Calculated properties

GGA-PBEsol predicts that FeB-type TiSi (Pnma) has a density of states within about 0.4 eV of the Fermi level of 0.398 states/eV per atom.
GGA-PBE predicts that monoclinic Hg<sub>4</sub>SSe<sub>2</sub>Te (#6) has a calculated band gap of 0.00 eV.
GW (G0W0@PBE) predicts that tetragonal bismuth thiophosphate (#82) has a calculated band gap of 1.40 eV.
PET-OMAD-S (machine-learned potential) gives rhombohedral AgCuIn (#160) (remark: without LO-TO splitting) a highest zone-center phonon of 197 cm-1.